Simulation summary

Within PBEsol, Ba₂TiSnS₆ [No. 99] (remark: doubtful: the cell and its end members may not have kept one structure) is found to have an energy of mixing from BaTiS3 and BaSnS3 in the P4mm structure of 57.05 meV/atom.